compound & symmetry & method & remark & volume [Å³/atom] \\
\hline
Al3PtTi2 & P63/mmc, hexagonal & EAM (force field) & doubtful: it relaxed to a cell whose proportions differ from the given one's by over 8% & 16.6 \\
As2S2Se & R-3m, rhombohedral & r2SCAN+D3(BJ) & - & 21.1 \\